Compound  Space group  Method  Remark  Mixing energy relative to MgHgF2 and MgZnF2 in the R-3m structure [meV per atom]
Mg2ZnHgF4  P2/m  HSE06  doubtful: it includes the strain energy of another functional's geometry  -4.871